DFT results

Cs4Pu3O10 (Amm2, no. 38) was studied in r²SCAN shifted to the HSE06 gap, where its long-wavelength limit of the optical refractive index n_∞ equals 2.19, its optical permittivity ε_opt equals 4.78, its refractive index n (λ = 589 nm) equals 2.42, its optical anisotropy Δn in the long-wavelength limit equals 0.079, its birefringence Δn at 589 nm equals 0.186 and its lowest photon energy with direct absorption coefficient α_dir ≥ 1 μm⁻¹ equals 2.19 eV.